Calculated properties

Q: What does LDA give for CaCuAl (P-6m2)?
A: The formation energy is -0.20 eV/atom.